Crystal	System	Theory	Remark	A_iso(C-13) at the site of maximum spin density, q = -2 [MHz]
a Si vacancy near the interface of SiO2 on 4H-SiC(11-20)	6.8 Å into the 4H-SiC from interface 2, at a site bonded to 4 C	HSE06 hybrid DFT	one site in one model; this method missed its lab check	62.7